First-principles data

LaAu2 [Imma, orthorhombic] by PBEsol -> bulk modulus 90 GPa